Simulation summary

compound	symmetry	system	theory	me* [m₀]
Zn4GeSiO8	I-4	+2.4% shear strain between [001] and [100]	PBEsol	0.29